Calculated properties

LAK gives orthorhombic ZnHf₂O₅ (Cmcm) (remark: doubtful) a hole eff. mass (directional harmonic avg.) of 2.932 mₑ.